First-principles data

RPBE//r²SCAN+rVV10 gives the removal of one surface atom as CuO(g) on bare Cu(110) following oxygen adsorption, 1.4 × 10¹⁴ cm⁻² O added (cell area 0.72 nm²) (remark: not checked against measurements; an upper bound) a lowest removal energy found among the sites, with any ligands supplied by the surface of 4.14 eV. r²SCAN+rVV10 predicts that the removal of one surface atom as HfF4(g) on initially bare amorphous HfO2, after adsorbing 7.5 HF per nm² (1.20 nm² cell) (remark: not checked against measurements; a rebuilt layer, which a real surface needn't reach; an upper bound; one patch of a glass that a learned potential made) has a lowest removal energy found among the sites, with any ligands supplied by the surface of 3.99 eV. RPBE//r²SCAN+rVV10 gives the removal of one surface atom as SiF4(g) on rearranged form of amorphous Si3N4 with F and NH, after replacing 0.9 N per nm² by 3 F each (cell area 1.16 nm²) (remark: not checked against measurements; an upper bound; one patch of a glass that a learned potential made) a lowest removal energy found among the sites, with any ligands supplied by the surface of 3.91 eV. r²SCAN+rVV10 gives the removal of one surface atom as TiF4(g) on initially bare anatase TiO2(101), after replacing 1.7 O per nm² by 2 F each (1.16 nm² cell) (remark: not checked against measurements; an upper bound) a lowest removal energy found among the sites, with any ligands supplied by the surface of 5.80 eV. RPBE//r²SCAN+rVV10 gives the removal of one surface atom as SiF2(g) on initially clean Si(100)-p(2×2) with buckled dimers after adsorption of 5.1 F atoms per nm² (cell area 1.18 nm²) (remark: not checked against measurements; an upper bound) a lowest removal energy found among the sites, with any ligands supplied by the surface of 3.66 eV. RPBE//r²SCAN+rVV10 predicts that the removal of one surface atom as AlBr3(g) on bare Al(111) following bromine adsorption, 10.9 × 10¹⁴ cm⁻² Br added (cell area 0.83 nm²) (remark: not checked against measurements; a rebuilt layer, which a real surface needn't reach; an upper bound) has a lowest removal energy found among the sites, with any ligands supplied by the surface of -0.60 eV. HSE06//r²SCAN+rVV10 predicts that the removal of one surface atom as GeCl2(g) on initially bare Ge(100), with buckled dimers (p(2×2)), after adsorbing 3.1 HCl per nm² (1.28 nm² cell) (remark: not checked against measurements; an upper bound) has a lowest removal energy found among the sites, with any ligands supplied by the surface of 4.07 eV. RPBE//r²SCAN+rVV10 gives the removal of one surface atom as AlBr3(g) on Br/RuAl(110) with 16.0 Br atoms nm⁻² adsorbed on the originally clean surface (cell area 1.00 nm²) (remark: not checked against measurements; a rebuilt layer, which a real surface needn't reach; an upper bound; r2SCAN+rVV10's magnetism here may be an artefact) a lowest removal energy found among the sites, with any ligands supplied by the surface of -0.35 eV. HSE06//r²SCAN+rVV10 gives the removal of one surface atom as InF3(g) on F/InP(110) with 10.9 F atoms nm⁻² adsorbed on the originally clean surface (cell area 1.47 nm²) (remark: not checked against measurements; a rebuilt layer, which a real surface needn't reach; an upper bound) a lowest removal energy found among the sites, with any ligands supplied by the surface of 3.94 eV. r²SCAN+rVV10 gives the removal of one surface atom as W(g) on bare W(110) following fluorine adsorption, 1.2 × 10¹⁴ cm⁻² F added (cell area 0.85 nm²) (remark: not checked against measurements; an upper bound) a lowest removal energy found among the sites, with any ligands supplied by the surface of 9.71 eV. RPBE//r²SCAN+rVV10 gives the removal of one surface atom as AlCl3(g) on hydroxylated α-Al2O3(0001) with 15.3 bridge-bonded OH per nm², in which 10.2 OH per nm² have been substituted by Cl (cell area 1.37 nm²) (remark: not checked against measurements; a rebuilt layer, which a real surface needn't reach; an upper bound) a lowest removal energy found among the sites, with any ligands supplied by the surface of 0.36 eV. r²SCAN+rVV10 gives the removal of one surface atom as MoCl4(g) on bare Mo(100) following chlorine adsorption, 20.2 × 10¹⁴ cm⁻² Cl added (cell area 0.79 nm²) (remark: not checked against measurements; a rebuilt layer, which a real surface needn't reach; an upper bound; its electronic state is in doubt; r2SCAN+rVV10's magnetism here may be an artefact) a lowest removal energy found among the sites, with any ligands supplied by the surface of 1.29 eV.